First-principles data

crystal	space group	functional	remark	top optical phonon [cm⁻¹]
ZrMo2O8	C2/m	r²SCAN+rVV10	relaxed again to a c axis 8% shorter than its try's; without LO-TO splitting	992
tialite (aluminum titanate)	-	DFT (r2SCAN)	without LO-TO splitting	896
MgSi2O5	Cmme	DFT (r2SCAN)	without LO-TO splitting	1147
sodium iodate	R3c, No. 161	DFT (r2SCAN)	without LO-TO splitting	791